Simulation summary

r2SCAN meta-GGA predicts that an arsenic dopant on a nickel site in L10 PtNi (12.5% As) has a density of states within about 0.4 eV of the Fermi energy of 0.943 states/eV per atom, a spin polarization near the Fermi level of -60.67 %, a net μ_spin per cell of 8.62 Bohr magnetons and a maximum local spin moment of 0.976 Bohr magnetons. optPBE-vdW predicts that a rhenium dopant on an indium site in indium monobismuthide (InBi) [P4/nmm, No. 129] (6.25% Re) has a density of states within about 0.4 eV of the Fermi energy of 0.473 states/eV per atom. HSEsol gives a neutral barium-site vacancy in AlIn7Ba2 [P-4m2, No. 115] (30-atom cell) a density of states within about 0.4 eV of the Fermi energy of 0.269 states/eV per atom. r2SCAN meta-GGA predicts that a neutral ruthenium-site vacancy in Ru2ScGe2 [I4/mmm, No. 139] (25-atom cell) has a density of states within about 0.4 eV of the Fermi energy of 0.566 states/eV per atom. HISS gives a manganese dopant on a titanium site (14-fold site) in Ti3SiC [Cmcm, No. 63] (1 in 18) a density of states within about 0.4 eV of the Fermi energy of 0.406 states/eV per atom, a spin polarization near the Fermi level of -2.60 %, a net μ_spin per cell of 4.278 Bohr magnetons and a maximum local spin moment of 3.773 Bohr magnetons. r2SCAN meta-GGA predicts that V9Se8 [P1, No. 1] has a density of states within about 0.4 eV of the Fermi energy of 0.586 states/eV per atom. rev-vdW-DF2 predicts that a silver dopant on a platinum site in PtCaP [P-6m2, No. 187] (12.5% Ag) has a density of states within about 0.4 eV of the Fermi energy of 0.400 states/eV per atom. HSEsol gives Y4C5 [Pbam, No. 55] a density of states within about 0.4 eV of the Fermi energy of 0.271 states/eV per atom. r2SCAN meta-GGA predicts that a lutetium dopant on an yttrium site in AgCrY2C [P4/mmm, No. 123] (1 in 12) has a density of states within about 0.4 eV of the Fermi energy of 0.419 states/eV per atom, a spin polarization near the Fermi level of -5.86 %, a net μ_spin per cell of 15.25 Bohr magnetons and a maximum local spin moment of 2.486 Bohr magnetons. rev-vdW-DF2 gives Sr2Ti2Sb2OF2 [I4/mmm] a density of states within about 0.4 eV of the Fermi energy of 0.355 states/eV per atom. rMS-RPBEl predicts that an oxygen dopant on a sulfur site (5-fold site) in Sc3S4 [P-1, No. 2] (1 in 16) has a density of states within about 0.4 eV of the Fermi energy of 0.295 states/eV per atom. revTPSS gives an oxygen dopant on a nitrogen site in anti-ReO3-type trisodium nitride (1 in 8) a density of states within about 0.4 eV of the Fermi energy of 0.226 states/eV per atom. rMS-RPBEl predicts that a phosphorus dopant on a nitrogen site in gamma′-tetracobalt nitride (1 in 8) has a density of states within about 0.4 eV of the Fermi energy of 0.779 states/eV per atom, a spin polarization near the Fermi level of -67.08 %, a net μ_spin per cell of 48.14 Bohr magnetons and a maximum local spin moment of 2.084 Bohr magnetons. DFT (PBEsol) gives a silicon dopant on an indium site (site 3 of 3) in Ga3In3P2Sb4 [Cm, No. 8] (1 in 9) a density of states within about 0.4 eV of the Fermi energy of 0.140 states/eV per atom. optB86b-vdW gives AuAgPd4Cr2 [I4/mmm, No. 139] a density of states within about 0.4 eV of the Fermi energy of 0.908 states/eV per atom, a spin polarization near the Fermi level of 69.89 % and a maximum local spin moment of 3.308 Bohr magnetons. HSE06 hybrid DFT gives a chlorine dopant on a boron site (9-fold site) in Ta3B4 [Immm, No. 71] (1 in 20) a density of states within about 0.4 eV of the Fermi energy of 0.235 states/eV per atom. DFT (PBEsol) predicts that a zinc dopant on an aluminum site (next to 8 Al, 1 Mo, 1 Ti and 2 W) in Al9MoWTi [Fmm2, No. 42] (1 in 27) has a density of states within about 0.4 eV of the Fermi energy of 0.332 states/eV per atom. DFT (PBEsol) predicts that AgAu4Ni [P4/mmm, No. 123] has a density of states within about 0.4 eV of the Fermi energy of 0.686 states/eV per atom. DFT (PBEsol) gives a neutral U-on-Ir antisite (next to 6 Sn and 3 U) in UIrSn [P-62m] (27-atom cell) a density of states within about 0.4 eV of the Fermi energy of 1.962 states/eV per atom, a spin polarization near the Fermi level of 58.50 % and a net μ_spin per cell of 20.44 Bohr magnetons. DFT (PBEsol) predicts that a lanthanum dopant on an yttrium site in Ni9Y2Mg [C2/m, No. 12] (1 in 6) has a density of states within about 0.4 eV of the Fermi energy of 0.976 states/eV per atom, a spin polarization near the Fermi level of -19.53 %, a net μ_spin per cell of 5.297 Bohr magnetons and a maximum local spin moment of 0.325 Bohr magnetons. r²SCAN+D3(BJ) predicts that a copper dopant on a gold site (next to 4 Ag and 8 Au) in Ag4Au5 [I4/mmm, No. 139] (1 in 15) has a density of states within about 0.4 eV of the Fermi energy of 0.266 states/eV per atom. r2SCAN meta-GGA predicts that a mercury dopant on an indium site (9-fold site) in In3Sr2 [C2/m, No. 12] (1 in 18) has a density of states within about 0.4 eV of the Fermi energy of 0.682 states/eV per atom. r²SCAN-L predicts that a strontium dopant on a molybdenum site in Al5Mo [C2/c, No. 15] (1 in 6) has a density of states within about 0.4 eV of the Fermi energy of 0.312 states/eV per atom. DFT (PBEsol) gives an aluminum dopant on a tin site in SnLa2Ge2 [P4/mbm, No. 127] (1 in 6) a density of states within about 0.4 eV of the Fermi energy of 0.464 states/eV per atom. HSE12s gives Ga2CuTi6 [P-62m, No. 189] a density of states within about 0.4 eV of the Fermi energy of 0.775 states/eV per atom. optB88-vdW gives NbZrHf6N8 [C2, No. 5] a density of states within about 0.4 eV of the Fermi energy of 0.302 states/eV per atom. r2SCAN meta-GGA gives a neutral lanthanum-site vacancy (5-fold site) in La3NPBi [P21/m, No. 11] (24-atom cell) a density of states within about 0.4 eV of the Fermi energy of 0.534 states/eV per atom. DFT (PBEsol) gives a neutral germanium antisite on the vanadium site (13-fold site) in V6Ge2P [P31m, No. 157] (27-atom cell) a density of states within about 0.4 eV of the Fermi energy of 0.842 states/eV per atom. optB86b-vdW gives a neutral nickel-site vacancy (next to 2 Co, 4 Fe and 6 Ni) in Ni4Pt3Co2Fe3 [Pm, No. 6] (24-atom cell) a density of states within about 0.4 eV of the Fermi energy of 0.929 states/eV per atom, a spin polarization near the Fermi level of -45.13 %, a net μ_spin per cell of 29.93 Bohr magnetons and a maximum local spin moment of 2.924 Bohr magnetons. r2SCAN meta-GGA gives neutral interstitial nitrogen in In2Ni6C [P4/mmm, No. 123] (36-atom cell) (remark: doubtful: the cell's symmetry or starting geometry may have kept it from a lower structure) a density of states within about 0.4 eV of the Fermi energy of 0.600 states/eV per atom. DFT (PBEsol) gives W substituting for Ta in Ta4AlSi [P4/mcc] (1 in 16) a density of states within about 0.4 eV of the Fermi energy of 0.607 states/eV per atom. OFR2 gives a bismuth dopant on a chromium site in C15 Cr2Nb (1 in 16) a density of states within about 0.4 eV of the Fermi energy of 0.972 states/eV per atom.